Simulation summary

At the r²SCAN+U level, TiVO4(OH) in P21/c shows a ρ of 3.17 g/cm3 and an energy above the convex hull of competing phases of 6 meV atom⁻¹.
According to r2SCAN, Nb8N9 in I-4m2 has a ρ of 7.96 g/cm3, an energy above the convex hull of competing phases of 39 meV atom⁻¹, a cohesive energy per atom of 6.83 eV atom⁻¹ and a density of states at the Fermi level of 0.27 per eV per atom.
At the r²SCAN+rVV10 level, AuO2 in P4_2/mnm shows a ρ of 10.84 g/cm3, an energy above the convex hull of competing phases of 214 meV atom⁻¹, a cohesive energy per atom of 3.11 eV atom⁻¹ and a density of states at the Fermi level of 0.27 per eV per atom.
According to r2SCAN, Ti3Sc3C4 in C2/m has a ρ of 3.93 g/cm3, an energy above the convex hull of competing phases of 32 meV atom⁻¹, a cohesive energy per atom of 6.43 eV atom⁻¹ and a density of states at the Fermi level of 0.50 per eV per atom.
At the r2SCAN level, Al3VZr2 in Cmcm shows a ρ of 4.86 g/cm3, an energy above the convex hull of competing phases of -25 meV atom⁻¹, a cohesive energy per atom of 5.00 eV atom⁻¹ and a density of states at the Fermi level of 0.15 per eV per atom.
According to r²SCAN+rVV10, Mg31HgSe31 in P4mm has a ρ of 4.37 g/cm3, an energy above the convex hull of competing phases of 27 meV atom⁻¹ and a cohesive energy per atom of 3.65 eV atom⁻¹.
According to r2SCAN, ZnCd3O4 in Pmn2_1 has a ρ of 6.45 g/cm3, an energy above the convex hull of competing phases of 62 meV atom⁻¹ and a cohesive energy per atom of 3.30 eV atom⁻¹.
At the r2SCAN level, Mg2Ti3Pt23 in P4/mmm shows a ρ of 18.33 g/cm3, a cohesive energy per atom of 5.90 eV atom⁻¹ and a density of states at the Fermi level of 0.792 per eV per atom.
At the r²SCAN+rVV10 level, Sn3Zr2Te2 in Cmcm shows a ρ of 7.50 g/cm3, an energy above the convex hull of competing phases of 118 meV atom⁻¹, a cohesive energy per atom of 4.50 eV atom⁻¹ and a density of states at the Fermi level of 0.42 per eV per atom.
According to r²SCAN+rVV10, BeZn3S4 in P-43m has a ρ of 3.84 g/cm3, an energy above the convex hull of competing phases of 19 meV atom⁻¹ and a cohesive energy per atom of 3.68 eV atom⁻¹.
At the r²SCAN+rVV10 level, Th3Tl5 in Cmcm shows a ρ of 12.73 g/cm3, an energy above the convex hull of competing phases of -12 meV atom⁻¹, a cohesive energy per atom of 4.13 eV atom⁻¹ and a density of states at the Fermi level of 0.52 per eV per atom.
At the r2SCAN level, TiHf7O16 in P-1 shows a ρ of 9.49 g/cm3, an energy above the convex hull of competing phases of 16 meV atom⁻¹ and a cohesive energy per atom of 7.67 eV atom⁻¹.
At the r²SCAN+rVV10 level, Ba2PO4I in Pbca shows a ρ of 4.63 g/cm3, an energy above the convex hull of competing phases of -9 meV atom⁻¹ and a cohesive energy per atom of 5.60 eV atom⁻¹.
At the r²SCAN+rVV10 level, Ge2ON2 in Imm2 shows a ρ of 4.63 g/cm3, an energy above the convex hull of competing phases of 54 meV atom⁻¹ and a cohesive energy per atom of 4.79 eV atom⁻¹.
According to r2SCAN, Ti5N6 in P-4m2 has a ρ of 4.58 g/cm3, an energy above the convex hull of competing phases of 88 meV atom⁻¹, a cohesive energy per atom of 6.46 eV atom⁻¹ and a density of states at the Fermi level of 0.33 per eV per atom.
At the r2SCAN level, Au2CuHf2 in I4/mmm shows a ρ of 15.21 g/cm3, an energy above the convex hull of competing phases of 59 meV atom⁻¹, a cohesive energy per atom of 5.13 eV atom⁻¹ and a density of states at the Fermi level of 0.39 per eV per atom.
At the r2SCAN level, AlLi5Te4 in P2_1/m shows a ρ of 3.80 g/cm3, an energy above the convex hull of competing phases of 22 meV atom⁻¹ and a cohesive energy per atom of 3.09 eV atom⁻¹.
Measurements on MoSrO4 (I41/a) find a density of 4.662 g/cm³ (298 K). At the r²SCAN+U level, scheelite-type MoSrO4 shows a ρ of 4.68 g/cm3 and an energy above the convex hull of competing phases of -251 meV atom⁻¹.
At the r2SCAN level, V2LaSrO6 in Fm-3m shows a ρ of 6.09 g/cm3, an energy above the convex hull of competing phases of 7 meV atom⁻¹, a cohesive energy per atom of 6.38 eV atom⁻¹ and a density of states at the Fermi level of 0.31 per eV per atom.
When Ni2P (P-62m) is measured, the density is 7.2 g/cm³ (pycnometry). According to r2SCAN, hexagonal Ni2P has a ρ of 7.54 g/cm3, an energy above the convex hull of competing phases of 33 meV atom⁻¹, a cohesive energy per atom of 4.72 eV atom⁻¹ and a density of states at the Fermi level of 0.64 per eV per atom.
At the r2SCAN level, TiGeBi in P4/nmm shows a ρ of 9.09 g/cm3, an energy above the convex hull of competing phases of 173 meV atom⁻¹, a cohesive energy per atom of 3.88 eV atom⁻¹ and a density of states at the Fermi level of 0.48 per eV per atom.
Experiment gives AlF3 (R-3c) a cohesive energy of 2067.5 kJ/mol (298.15 K, enthalpy of atomisation at 298 K). Experiment gives AlF3 (trigonal, R-3c) a density of 3.1 g/cm³. According to r2SCAN, AlF3 in P-1 has a ρ of 3.10 g/cm3 and a cohesive energy per atom of 5.36 eV atom⁻¹.
At the HSE06 level, Hf11AuZn12O36 in P1 shows a ρ of 8.42 g/cm3 and an energy above the convex hull of competing phases of 103 meV atom⁻¹.
At the r2SCAN level, SrTe2O7 in P2/c shows a ρ of 5.50 g/cm3, an energy above the convex hull of competing phases of 48 meV atom⁻¹ and a cohesive energy per atom of 4.12 eV atom⁻¹.